First-principles data

According to PBEsol, a sheet of SnGeSe4 (on the lattice of SnGeS4) has a workfunction of 5.17 eV.
According to PBEsol, bcc Fe (Im-3m) (-3.6% axial strain in the [001] direction) has a magnetic moment of 2.09 Bohr magnetons per atom. As measured, unstrained Fe (bcc, Im-3m) has a saturation moment per atom of 2.219 μB (extrapolated to 0 K).